At the r2SCAN+rVV10 level, ReTi₂S₂Se₄ (P3m1) shows an E_f of -0.9 eV per atom. According to LDA, Sc₂TaC₂ (C2/c) (remark: doubtful: it includes the strain energy of another functional's geometry) has an E_f of -0.7 eV per atom.